DFT results

[r2SCAN] Ni2PdPt (space group Pmmm): principal component of the electric field gradient at the nickel site = 2.88 ×10²¹ V/m², EFG asymmetry parameter η at the Ni site = 0.44, abs(C_Q) for Ni = 11.3 MHz, highest Ni NQR frequency = 5.82 MHz, principal component of the electric field gradient at the palladium site = 1.67 ×10²¹ V/m², EFG asymmetry parameter η at the Pd site = 0.63
[r2SCAN] CoLa2Ge3 (space group Fmmm): principal component of the electric field gradient at the cobalt site = -6.46 ×10²¹ V/m², EFG asymmetry parameter η at the Co site = 0.35, abs(C_Q) for Co = 65.6 MHz, highest Co NQR frequency = 13.9 MHz
[r2SCAN] EuPbF7 (space group P21): principal component of the electric field gradient at the lead site = -4.63 ×10²¹ V/m², EFG asymmetry parameter η at the Pb site = 0.86
[r²SCAN+rVV10] C13H13F2IN2 (space group P-1): principal component of the electric field gradient at the iodine site = 122 ×10²¹ V/m², EFG asymmetry parameter η at the I site = 0.10, abs(C_Q) for I = 2029 MHz, highest I NQR frequency = 608 MHz